DFT results

HSEsol predicts that Ir3Ge7-type Mo$_{3}$Sb$_{7}$ has a spin moment of Mo of 0.00 μB. r²SCAN+D4 predicts that tetragonal Mo$_{2}$N has a spin moment of Mo of 0.00 μB. r2SCAN gives MoI2 in Cmce a spin moment of Mo of 0.00 μB. revPBE predicts that Mo$_{2}$S$_{3}$ in P2$_{1}$/m, monoclinic has a spin moment of Mo of 0.00 μB. AM05 predicts that potassium red bronze (KMo$_{3}$O$_{9}$) has a spin moment of Mo of 0.00 μB. revTPSS predicts that monoclinic MoO$_{2}$ in P2$_{1}$/c, monoclinic has a spin moment of Mo of 0.00 μB. r²SCAN0 gives Mo$_{5}$Ge$_{3}$ in P6$_{3}$/mcm, hexagonal a spin moment of Mo of 0.67 μB. PBE predicts that MoF$_{5}$ in C2/m, monoclinic (remark: it relaxed far from the starting structure) has a spin moment of Mo of 0.44 μB.